First-principles data

[ωB97M-V/SMD//B3LYP-D4] first saddle point on the reaction path for Zr–O bond rupture by H3PO4 in water-solvated Zr(OH)F2-OZr(OH)3 (cluster model for ZrO2), 3 further explicit waters, etchant at 1 mol/L, a path on which the metal first binds the new group; at this point: Zr-O forms: Wiberg bond index of the Zr–O bond to the leaving group = 0.93, intrinsic atomic orbital partial charge on the central zirconium atom = 1.86 e, q_IAO(leaving O) = -0.81 e, forming-bond Zr–O Wiberg index = 0.05
[ωB97M-V/SMD//B3LYP-D4] third intermediate in the aqueous cleavage of the Zr-O bond of Zr(OH)2F-OZr(OH)3 (a cluster model of ZrO2) by H2O2 (keeping its O-O bond), 3 further explicit waters, etchant at 1 mol/L, a path on which the metal first binds the new group; at this point: with the bond whole and a new group other than water on the metal: Wiberg bond index of the Zr–O bond to the leaving group = 0.93, intrinsic atomic orbital partial charge on the central zirconium atom = 1.69 e, q_IAO(leaving O) = -0.81 e
[ωB97M-V/SMD//B3LYP-D4] second intermediate in the aqueous cleavage of the Zr-O bond of Zr(OSiH3)2(OH)-OSiH3 (a cluster model of a silicate of Zr) by HF, 3 further explicit waters, etchant at 1 mol/L, a path on which the metal first binds the new group; at this point: with the bond whole and a new group other than water on the metal: Wiberg bond index of the Zr–O bond to the leaving group = 0.27, intrinsic atomic orbital partial charge on the central zirconium atom = 1.73 e, q_IAO(leaving O) = -0.85 e, WBI of the newly formed Zr–F bond = 0.56
[ωB97M-V/SMD//B3LYP-D4] first intermediate in the aqueous cleavage of the Zr-O bond of ZrF3-OSi(OH)3 (a cluster model of a silicate of Zr) by HCl, 3 further explicit waters, etchant at 1 mol/L, its parts already together, a path on which the metal first binds the new group; at this point: with the bond whole and a new group other than water on the metal: Wiberg bond index of the Zr–O bond to the leaving group = 0.73, intrinsic atomic orbital partial charge on the central zirconium atom = 1.75 e, q_IAO(leaving O) = -0.95 e, WBI of the newly formed Zr–Cl bond = 0.63